DFT results

compound	space group	case	method	remark	result
low-density amorphous InGaZnO$_{4}$ (4.75 g/cm³)	-	Ga atom (bonded to 4 O; 3.71 Å from the defect) at an O vacancy holding one H (charge +1; as H on metal; the missing O was bonded to 2 In and 1 Zn; nearest metals In at 2.1 Å, Zn at 2.5 Å, In at 2.6 Å, Zn at 2.9 Å and Zn at 3.7 Å)	HSE06 on r²SCAN geometries	such values missed their lab check; a learned potential made the glass	⁷¹Ga quadrupole coupling constant (C_Q) -19.3 MHz
gaseous Re(OH)3	-	name: trihydroxorhenium	ωB97M-V without VV10//ωB97X-D3(BJ)	not checked against measurements	static electronic polarizability (α$_{xx}$ + α$_{yy}$ + α$_{zz}$)/3 8.62 Å^3
YPdGa	Pnma	r2SCAN structure, axes b < a < c	LAK	-	(ρ₀λ)_a, constant mean free path 13.4 ×10⁻¹⁶ Ω m²; ρ₀λ product along b (constant mean free path approximation) 13.6 ×10⁻¹⁶ Ω m²; ρ₀λ product along c (constant mean free path approximation) 26.4 ×10⁻¹⁶ Ω m²; resistivity × mean free path (constant MFP, based on direction-averaged conductivity) 16.1 ×10⁻¹⁶ Ω m²
the gas-phase dissociative electron attachment e⁻ + HNsBu2 → NsBu2 + H⁻	-	parent molecule: di-sec-butylamine	PBE0-D3(BJ)//ωB97X-D3(BJ)	not checked against measurements	0 K thermochemical threshold energy 3.17 eV